First-principles data

Ti$_{2}$NbZn [P4/mmm, tetragonal], vanadium atom occupying a niobium lattice site, site fraction 1/8 | GGA-PBEsol | density of states within about 0.4 eV of the Fermi level: 1.040 states/eV per atom
Ti$_{2}$TaNbCo$_{12}$ [P4/mmm, tetragonal], neutral vacant cobalt site (next to 8 Co, 2 Ta and 2 Ti), supercell of 32 atoms | r²SCAN | density of states within about 0.4 eV of the Fermi level: 0.698 states/eV per atom | spin polarisation near the Fermi level: -83.17 % | net spin moment of the cell: 17.11 μB | largest spin moment on one atom: 1.462 μB
Sn$_{5}$HgSe$_{6}$ [C2/m, monoclinic] | LDA | density of states within about 0.4 eV of the Fermi level: 0.270 states/eV per atom
Ge$_{2}$Si$_{5}$C [Cm, monoclinic] | HSE | density of states within about 0.4 eV of the Fermi level: 0.022 states/eV per atom
Zr2WCr3 [R-3m] | TM | density of states within about 0.4 eV of the Fermi level: 0.756 states/eV per atom
Fe$_{2}$PtPdSi$_{2}$ [P4mm, tetragonal], chromium atom occupying an iron lattice site, site fraction 1/8 | r²SCAN | density of states within about 0.4 eV of the Fermi level: 0.503 states/eV per atom | spin polarisation near the Fermi level: -58.75 % | net spin moment of the cell: 17.55 μB | largest spin moment on one atom: 2.538 μB
Sc$_{16}$Se$_{15}$N [Im$\bar{3}$m, cubic] | MS1 | density of states within about 0.4 eV of the Fermi level: 0.570 states/eV per atom
Cu$_{4}$Hg$_{2}$SnPbSe$_{8}$ [Imm2, orthorhombic] | optB88-vdW | density of states within about 0.4 eV of the Fermi level: 0.405 states/eV per atom